Crystal	Space group	Case	Method	Remark	Result
orthorhombic TiNb2Al9	Fmmm	pressure: 7.5 GPa	PET-OMat-S (machine-learned potential)	-	volume 15.1 A^3/atom
BaNi	P63/mmc	on the lattice of BaPt	MACE-MPA-0 (machine-learned potential)	without LO-TO splitting	maximum zone-center phonon frequency (no LO-TO splitting) 102 cm^-1
tetragonal GaBP2	P-4m2	uniaxially strained by -1% along [001]	r²SCAN	-	cell parameter a 3.497 angstrom; lattice parameter c 5.092 angstrom; D_calc 3.799 g cm⁻³; average nearest-neighbor distance 2.110 angstrom; minimum first-shell distance around Ga 2.286 angstrom; longest center-to-vertex distance in the Ga coordination polyhedron 2.286 angstrom
trigonal WVS3Se	P3m1	(0001) in-plane biaxial strain of +1.5%, no out-of-plane cell relaxation	PBEsol	-	computed bandgap energy 0.00 eV